Formula, Case, Functional, Remark, "EB(Ir 4f7/2) (EF = 0, calibrated to one experimental line) [eV]", Ir 4f7/2 core-level shift with respect to the substrate line [eV], Initial-state contribution to the substrate-referenced iridium 4f7/2 binding-energy shift [eV], ΔBE_final(Ir 4f7/2) vs. substrate peak [eV]
Ir(111) slab with a p(2×2) array of O adatoms in threefold fcc positions (¼ monolayer), "surface Ir atom (bonded to H and 9 Ir, and to C of the adsorbate; 1.2 Å below the adsorbate-free surface's top heavy atom) beside intact adsorbed CH2, coverage 0.98 per nm²", r2SCAN ΔSCF on r2SCAN+rVV10 geometries, "partly dissociated, with a bond stretched by over 18%; at best metastable, as a reacted form is lower", 60.56, -0.25, -0.39, 0.14